DFT results

- reaction Ru(C2H5)Cp(CO)2(g) + 5/2 HCHO(g) → Ru(s) + 7/2 C2H2(g) + 9/2 CO(g) + 4 H2(g): rev-vdW-DF2 (remark: this method missed its lab check, putting depositions too far uphill) reaction energy from total electronic energies 11.11 eV, thermodynamic driving force as ΔG of reaction at 200 °C, each gas at 1 bar 4.15 eV, thermodynamic driving force as ΔG of reaction at 300 °C, each gas at 1 bar 2.94 eV, thermodynamic driving force as ΔG of reaction at 400 °C, each gas at 1 bar 1.72 eV